Simulation summary

Within PBEsol+DMFT at 600 K with a fixed double counting, paramagnetic, W2Cr (space group #63) is found to have a paramagnet's gap by DMFT of 0.0 eV, a mass enhancement by DMFT of 1.11, an electronic heat capacity coefficient γ by DMFT, per formula unit of 4.2 mJ/(mol K²), a largest instantaneous local moment along one axis by DMFT of 1.84 μB and a paramagnet's largest lasting local moment along one axis by DMFT of 0.12 μB.
BaMgH4 (space group #63) was studied in HSE, where its calculated band gap equals 3.3 eV.
Within r²SCAN, the (111) surface of AlI3 (space group C2/m) is found to have a surface energy of 0.0 J/m².
Sr3AsP2 (space group #189) was studied in r²SCAN, where its shear modulus equals 27 GPa and its Young's modulus equals 68 GPa.
Ca2NF (space group R-3m) was studied in r²SCAN, where its formation energy equals -2.3 eV per atom.
Within r2SCAN+rVV10, Sr2P4O12·6H2O (space group #2) is found to have a shear modulus of 23 GPa and a Young's modulus of 59 GPa.
K2NaAlO3 (space group #12) was studied in r²SCAN, where its volume equals 16 Å³ per atom.
the (001) inverse spinel NFO surface (space group #74) was studied in r2SCAN+U (remark: may be polar), where its surface energy equals 1.6 J/m².
Al2GeSe (space group #122) was studied in r²SCAN, where its magnetic moment equals 0.0 μB per atom.
V4C3 (space group #65) was studied in r²SCAN, where its formation energy equals -0.6 eV per atom.
Within r2SCAN+rVV10, Cs4SrSn3Se9 (space group #146) is found to have a formation energy of -1.2 eV per atom.
Within HSE, MgZnTi2O6 (space group #146) is found to have a calculated least direct gap of 5.04 eV.